Formula & Space group & Case & Method & Remark & Result & lab value \\
\hline
Sn2Te2SeS & Pm & - & PBEsol & doubtful: two programs disagree under PBEsol & Drude plasma energy (mean over directions) 2.764 eV & - \\
MgYFe4 & F-43m & - & HSE12s & doubtful & volume 18.4 Å³ per atom & - \\
SrTaNO2 & P4mm & - & PBEsol & - & mean electron mass 0.46 electron masses & - \\
B20 PdAl & - & biaxial ε∥ = +1%, (001) plane & optB88-vdW & - & density of states within about 0.2 eV of the Fermi level 0.276 states/eV per atom; energy relative to the unstrained cell 2.166 meV/atom; mean in-plane stress, positive in tension 2.309 GPa & - \\
TaMo5 & Cmmm & - & r2SCAN & without LO-TO splitting & top optical phonon 276 cm⁻¹ & - \\
Ba2CuAl & R3m & - & rev-vdW-DF2 & - & energy of formation -0.15 eV per atom & - \\
Ti2RuSi2 & P4/mbm & - & r2SCAN & - & energy of formation -0.84 eV per atom & - \\
LaCaAuAg & F-43m & - & PBEsol & - & volume 24.7 Å³ per atom & - \\
Al2PbBr6 & R3 & - & rVV10 & - & elastic constant C13 6.12 GPa; elastic constant C33 23.26 GPa; elastic constant C44 4.56 GPa; Poisson's ratio (Hill average) 0.301 & - \\
chalcopyrite magnesium germanium arsenide & - & - & PBEsol & without LO-TO splitting & top optical phonon 288 cm⁻¹ & - \\
BaAg2Ge2 & I4/mmm & - & HSE12s+SOC & - & density of states within about 0.2 eV of the Fermi level 0.331 states/eV per atom & - \\
ordered In0.25Ga0.75N & Amm2 & biaxial ε∥ = -2%, (001) plane & PBEsol & - & volume 12.1 Å³ per atom & - \\
Rh4PtAl5 & P4/mmm & - & PBEsol & - & energy of formation -1.05 eV per atom & - \\
Mg2Cd2HgTe5 & R3m & biaxial ε∥ = -1.2%, (0001) plane & PBEsol & without LO-TO splitting & top optical phonon 274 cm⁻¹ & - \\
Mo8Al3B & P422 & - & HSE06 & - & bulk modulus 229 GPa & - \\
Zn2Ge2P2SbAs & P1 & biaxial ε∥ = +1.6%, (001) plane & HSE06 & - & calculated smallest direct gap 1.052 eV; energy relative to the unstrained cell 3.945 meV/atom; mean in-plane stress, positive in tension 1.699 GPa & - \\
InGa3SbAs3 & Pm & - & PBEsol & - & energy of formation -0.21 eV per atom & - \\
BeO & Fm-3m & - & r2SCAN & - & density 3.505 g/cm³; mean distance to the nearest neighbour 1.810 Å; lattice constant a 3.619 Å; mean distance from the Be site to its 6 nearest neighbours 1.810 Å & BeO (α, P63mc): density 3.01 g/cm³ \\
Ba2Mg2Te3Se & Pm & - & r2SCAN & - & hole mass (harmonic mean over directions) 0.351 m_e; highest zone-centre vibration of the computed cell 231.7 cm⁻¹; energy of mixing from BaMgTe2 and BaMgSe2 in the R3m structure 9.159 meV/atom & - \\
Sc6RhP2 & P-62m & - & PBEsol & - & lowest optical phonon at the zone centre (negative if imaginary) 70.98 cm⁻¹ & - \\
CsVCl6 & C2/m & - & PBEsol & doubtful & mean electron mass 2.01 electron masses & - \\
InAl3PAs3 & Pmm2 & - & r2SCAN+D3(BJ)-ATM & without LO-TO splitting & top optical phonon 425 cm⁻¹ & - \\
Nb3Au & Pm-3n & biaxial ε∥ = +1%, (110) plane & LDA & - & density of states within about 0.2 eV of the Fermi level 1.373 states/eV per atom; energy relative to the unstrained cell 2.955 meV/atom; mean in-plane stress, positive in tension 2.840 GPa & - \\
Ca2PCl & R-3m & - & PET-OMAD-S (machine-learned potential) & - & shear modulus (Hill average) 22.65 GPa; Young's modulus (Hill average) 56.45 GPa; elastic constant C11 77.77 GPa; elastic constant C12 24.74 GPa; elastic constant C13 19.13 GPa; elastic constant C33 57.04 GPa & - \\